First-principles data

| compound | symmetry | system | functional | result |
|---|---|---|---|---|
| Al₂NiPt | Pmn2₁ | - | DFT-PBE | cell parameter a 4.147 Å; lattice constant b 5.218 Å; c 5.213 Å; density ρ 9.061 g/cm3; average nearest-neighbour interatomic distance 2.513 Å; min. internuclear distance 2.481 Å |
| PbSnS₂ | P4/mmm | - | DFT-r2SCAN | cell parameter a 4.173 Å; c 5.901 Å |
| Al₈P₃As₅ | Cm | - | DFT-PBE | cell parameter a 26.19 Å; lattice constant b 3.996 Å; c 6.922 Å |
| AuCuSn8 | C222 | Mn substituting for Cu, 1 in 4 | DFT-PBE | cell parameter a 6.498 Å; lattice constant b 12.12 Å; c 6.469 Å; average of the 8 shortest interatomic distances from the doping site 2.772 Å; relative change in volume per atom -0.380 % |
| NiPtGeSi | Pmn2₁ | - | DFT-PBEsol | cell parameter a 3.494 Å; lattice constant b 5.515 Å; c 5.849 Å; density ρ 10.45 g/cm3; average nearest-neighbour interatomic distance 2.399 Å; min. internuclear distance 2.370 Å |
| LiCrO2 | C2/m | N substituting for O, 1 in 16 | DFT-PBE | cell parameter a 4.947 Å; lattice constant b 2.936 Å; c 5.131 Å; average of the 6 shortest interatomic distances from the doping site 2.051 Å; relative change in volume per atom -0.054 % |
| Ti3W3C5 | Cm | Hf substituting for Ti (site 1 of 2), 1 in 9 | DFT-PBEsol | cell parameter a 5.273 Å; lattice constant b 9.138 Å; c 5.299 Å; average of the 5 shortest interatomic distances from the doping site 2.186 Å; relative change in volume per atom 1.313 % |
| tantalum monocarbide (TaC) | - | film with its surfaces parallel to the (001) planes, approximately 11 Å thick | DFT-PBEsol | cell parameter a 3.156 Å; average nearest-neighbour interatomic distance 2.166 Å; thickness between the outermost atoms 8.982 Å |